Calculated properties

According to DFT-PBE, SnSi3O8 (Cmmm) has a formation energy of -2.16 eV/atom.

At the DFT-PBE level, Fe2Y3Si3 (Cmcm) shows a formation energy of -0.68 eV/atom.